First-principles data

According to r²SCAN+rVV10, a (0001)-cut slab of B4 (wurtzite, P63mc) GaN with 10 cationic layers and vacuum on both sides (2×2 cell, with 3 × (F⁻ added on the positive face and H⁺ added on the negative face) per 35 Å² cell) (remark: not checked against measurements) has a ⟨q_Bader⟩ of cations in cation layer 7 (numbered from the surface that P points to) of 1.62 e, a ⟨q_Bader⟩ of cations in cation layer 8 (numbered from the surface that P points to) of 1.62 e, a ⟨q_Bader⟩ of cations in cation layer 9 (numbered from the surface that P points to) of 1.62 e and a ⟨q_Bader⟩ of cations in cation layer 10 (numbered from the surface that P points to) of 1.63 e.